r2SCAN+rVV10 predicts that bilayer α-In2Se3 (tetrahedral sides facing each other) sliding from AcBbA BcCaB to AcBbA CaAbC stacking (under a normal load of 4 GPa, stacking sequence read from the bottom, uppercase = anion) (remark: not checked against measurements) has a magnitude of the electrostatic potential step across a lone α-In2Se3 layer on this lattice of 1.364 V.